Q: What does PBE0-D3(BJ)//ωB97X-D3(BJ) give for the gas-phase dissociation RhCp(CO)(PMe3) → RhCp(PMe3) + CO (remark: not checked against measurements; a ground state's spin is unsure)?
A: The bond dissociation energy at 0 K is 2.64 eV.

Task: estimate the CCSD(T)//ωB97X-D3(BJ) result for the gas-phase dissociation RhMe(CO)2 → Rh(CO)2 + CH3 (remark: not checked against measurements).
Answer: bond dissociation energy at 0 K 2.36 eV

Task: estimate the r2SCAN-D4//ωB97X-D3(BJ) result for the gas-phase dissociation Nb(O)Me3 → NbMe3 + O (remark: not checked against measurements).
Answer: bond dissociation energy at 0 K 8.16 eV

Task: estimate the ωB97M-V//ωB97X-D3(BJ) result for the unimolecular decomposition of SbH2Br(g) to SbH2(g) and Br(g) (remark: not checked against measurements).
Answer: bond dissociation energy at 0 K 2.60 eV